MoGeO₄ (Pmmm, #47) / SCAN+rVV10 (remark: doubtful: it includes the strain energy of another functional's geometry) / energy difference ΔE with respect to the I41md ordered configuration: 35.40 meV per atom
TiIrO₄ (P4̄2₁m, #113) / BEEF-vdW (remark: doubtful: it includes the strain energy of another functional's geometry) / energy difference ΔE with respect to the I41md ordered configuration: -8.972 meV per atom
ZrSnO4 (Pmm2) / HSE / energy difference ΔE with respect to the I41md ordered configuration: -11.89 meV per atom
PtAlO₄ (P4̄2₁m, #113) / RPA@r2SCAN / energy difference ΔE with respect to the I41md ordered configuration: 4.763 meV per atom
IrAlO₄ (Pmmn, #59) / vdW-DF (remark: doubtful: it includes the strain energy of another functional's geometry) / energy difference ΔE with respect to the I41md ordered configuration: 4.478 meV per atom
TiVO₄ (Pmmm, #47) / r²SCAN (remark: doubtful: it includes the strain energy of another functional's geometry) / energy difference ΔE with respect to the I41md ordered configuration: 4.883 meV per atom
WSiO₄ (I4₁md, #109), atomic ordering with Imm2 symmetry / GGA-PBEsol (remark: doubtful: a label or description may not fit the structure that was computed) / energy difference ΔE with respect to the I41md ordered configuration: 0.000 meV per atom